Calculated properties

r²SCAN+rVV10 gives a cubic HfO2 (111) slab model (space group P-43m, 5 cation layers, no substrate) (at -4.5% biaxial strain, bare, held to its symmetry) (remark: not checked against measurements; keeps its phase only while its symmetry is held; the k-mesh can miss a band edge) an ionisation energy (polarization's positive face) of 7.71 eV, an ionisation energy (polarization's negative face) of 7.33 eV, an electron affinity (polarization's positive face) of 2.95 eV, an electron affinity (polarization's negative face) of 2.57 eV and a calculated band gap (counting any surface states) of 4.76 eV.
transition-state theory on r²SCAN+rVV10 gives the reaction Hf(NMe2)4 → C8H23HfN4* + H* (by C-H scission; Hf(NMe2)4 = tetrakis(dimethylamido)hafnium) at a full inhibitor layer of butanal (bound by butanal → C4H7O* + ½ H2; 5.9 per nm²) on bare molybdenum(110) (surface cell area 1.54 nm², p = 10 Pa) (remark: not checked against measurements; a higher saddle may lie on the way; a product has no bond to the surface, and might desorb; with estimated vibrations) a log10 of the net rate per site in s⁻¹, ignoring competing reactions (150 °C) of -33.2, a log10 of the net rate per site in s⁻¹, ignoring competing reactions (250 °C) of -28.1 and a log10 of the net rate per site in s⁻¹, ignoring competing reactions (350 °C) of -24.5.
CCSD(T)//ωB97X-D3(BJ) predicts that gaseous SeO2F2 (name: difluorodioxoselenium) has an adiabatic electron affinity of 2.65 eV.
DFT (LDA) predicts that wz-GaN ((0001) film, biaxial strain ε = 0%, lowest-lying unconstrained +P to −P path found, 48 f.u.) (remark: not checked against measurements) has a switching barrier of 128.4 meV per formula unit.
DFT (r2SCAN) gives an O atom (neighbours Ga at 1.84 Å (which has 3 O), Ga at 1.92 Å (5 O), Zn at 2.12 Å (4 O), In at 2.58 Å (6 O); 3.24 Å from the defect) at an O vacancy (charge +1; the missing O was bonded to 2 Ga and 1 Zn; nearest metals Ga at 1.9 Å, Ga at 1.9 Å, Zn at 2.8 Å, Ga at 3.2 Å and Ga at 3.3 Å) in amorphous multicomponent oxide with In, Ga and Zn cations in a mole ratio of 1:3:2 (remark: a learned potential made the glass; this form is never the stable one in HSE06) a net s spin on the atom (in its PAW sphere) of 0.003 electrons and a net p spin on the atom (in its PAW sphere) of 0.084 electrons.
rev-vdW-DF2 predicts that Mo(NH)* → MoN* + H* on the Mo/N-terminated β-Mo2N(001) surface has a N-H distance in the transition state (breaking bond) of 1.45 Å, a magnitude of the transition state's imaginary frequency (rigid slab) of 1259 cm-1, a net Bader charge on the adsorbate in the transition state of -0.45 e and a zero-point correction to the forward barrier of -0.14 eV.
HSE06 on r²SCAN geometries predicts that an O atom (bonded to 3 Ga at 1.88 to 2.04 Å) in amorphous In-Ga oxide (In:Ga = 1:5) (defect-free, quenched sample 2) (remark: such values missed their lab check; a learned potential made the glass) has a quadrupole coupling C_Q of ¹⁷O of 3.78 MHz.
ωB97M-V//ωB97X-D3(BJ) gives gas-phase ion-pair production with cation rearrangement (e⁻ + C2F5CH2OH → CF3CF2CH2O⁺ + H⁻ + e⁻) (parent molecule: 2,2,3,3,3-pentafluoro-1-propanol) (remark: not checked against measurements) a thermochemical threshold energy at 0 K of 11.47 eV.